First-principles data

| crystal | system | functional | remark | result |
|---|---|---|---|---|
| silicon vacancy close to the Si(001)/Si4O5N2 interface | 2.1 Å on the Si side of interface 1, site bonded to 4 Si atoms | DFT-HSE06 | one site in one model; one charge is only metastable; this method missed its lab check | E(+2/+1) − E_V, with E_V of Si -0.15 eV; (+2/+1) charge transition level below the CBM of Si 1.27 eV; (+2/+1) charge transition level above the a-Si4O5N2 VBM 2.35 eV; CTL (+2/+1) depth below the a-Si4O5N2 CBM 3.65 eV; E(-1/-2) − E_V, with E_V of Si 1.45 eV; (-1/-2) charge transition level below the CBM of Si -0.32 eV |
| In_Si in the vicinity of the Si3N4/Si(001) interface | depth in Si = 3.9 Å, relative to interface 1 | TASK | one site in one model; one charge is only metastable; the same calculation in HSE06 missed its lab check | E(+1/0) − E_V, with E_V of Si -0.16 eV; E(+1/-1) − E_V, with E_V of Si -0.06 eV |
| interstitial N near the interface of HfO2/SiO2 on Si(001) (model 2) | 0.3 Å into the amorphous SiO2 from interface 3, the second interface of SiO2 with HfO2, bonded to 1 Hf + 1 O + 1 Si at charge 0, bonded to 1 O + 2 Si at charge -1 | DFT-HSE06 | one site in one model; one charge is only metastable; its depth differs with its charge; this method missed its lab check | E(0/-1) − E_V, with E_V of Si -0.13 eV; (0/-1) charge transition level below the CBM of Si 1.26 eV; (0/-1) charge transition level above the a-HfO2 VBM 2.61 eV; CTL (0/-1) depth below the a-HfO2 CBM 2.94 eV; (0/-1) charge transition level above the a-SiO2 VBM 3.46 eV; CTL (0/-1) depth below the a-SiO2 CBM 4.01 eV |
| P on Si's site with added H near the interface of SiO2 on Si(001) | 7.8 Å into the Si from interface 1 | HISS | one site in one model; a metastable level in HSE06; the passivant doesn't stay bonded at the defect; the same calculation in HSE06 missed its lab check | E(+2/+1) − E_V, with E_V of Si 0.54 eV; E(+1/0) − E_V, with E_V of Si 0.42 eV |